{"formula": "Si interstitial near the SiO2/Si3N4 interface", "case": "interface 2, depth 6.6 Å (a-Si3N4), coordinated by 4 N at charge +4 and by 1 H, 2 N, 1 Si at charge -2", "xc": "HSE06", "remark": "one site in one model; a metastable level; its rebonding leaves an atom further out short of a bond; the defect moves or rebonds away from this site; not converged with the cell's size; this method missed its lab check", "ε_vert(+1→+2) − E_VBM(a-Si3N4) [eV]": 0.70, "E_rel (q: +1 → +2, after the vertical transition) [eV]": 1.43, "ΔQ (+2/+1) [amu^½ Å]": 3.2}